First-principles data

- nitrided SiO2 on the polar faces of 4H-SiC, C atom (bonded to 1 H at 1.10 Å and 3 Si at 1.92 to 2.15 Å; 2.2 Å from the defect's centre; 0.9 Å into the amorphous SiO2 from the interface at the Si face (0001) of 4H-SiC) at an O vacancy (charge +2; 2.0 Å into the amorphous SiO2 from the interface at the Si face (0001) of 4H-SiC) in a stack: HSE06 (remark: one small model of the interface; atoms move off their sites) C IAO charge (ground state) -0.90 e
- 4H-SiC(0001)/Al2O3 interface structure, C atom (bonded to 3 Si at 1.86 to 1.90 Å and 1 Al at 1.99 Å; 0.8 Å into the 4H-SiC from the interface at the C face (000-1) of 4H-SiC) in a stack: HSE06 (remark: one small model of the interface) C IAO charge (ground state) -1.09 e